First-principles data

Calculations on Pt at the coincidence heterointerface formed by Ta-terminated trigonal Ta2N(0001) and Cu(111) (areal solute density 1/0.72 nm⁻², commensurate 13:9 surface cells, θ = 13.9°, ε(Ta2N) = -1.2%, -1.2%) with r²SCAN (remark: not checked against measurements; an idealized interface, with no sites tried inside the Ta2N; the conductor would break within itself first) yield a fracture-surface segregation energy of a solute in Cu, from a bulk substitutional site to the Cu fracture surface, negative if bound of -0.17 eV. Calculations on Mg at the Σ13 (431)[-111] symmetric tilt grain boundary in fcc Cu (one solute atom per 0.98 nm²) with r²SCAN (remark: not checked against measurements) yield a surface binding energy of the solute relative to a substitutional site in bulk Cu, negative for binding, at the most stable site on either fracture surface of -0.90 eV. Calculations on Fe at the coincidence-site interface formed by joining Cu(111) to Ru(0001) (one solute per 0.72 nm² of interface, lattice-matched at 13:12 surface cells with a 16.1° twist, mismatch strain of -2.7% and -2.7% taken up by Ru) with r²SCAN (remark: not checked against measurements; an idealized interface, with no sites tried inside the Ru; the conductor would break within itself first) yield a fracture-surface segregation energy of a solute in Cu, from a bulk substitutional site to the Cu fracture surface, negative if bound of -0.06 eV. Calculations on Mn at the Ta-terminated Cu(111)/B1-TaN(111) coincidence interface (areal solute density 1/0.72 nm⁻², commensurate 13:9 surface cells, θ = 13.9°, ε(TaN) = -2.3%, -2.3%) with r²SCAN (remark: not checked against measurements; an idealized interface, with no sites tried inside the TaN; the partner has distorted; the conductor would break within itself first) yield a fracture-surface segregation energy of a solute in Cu, from a bulk substitutional site to the Cu fracture surface, negative if bound of -0.12 eV.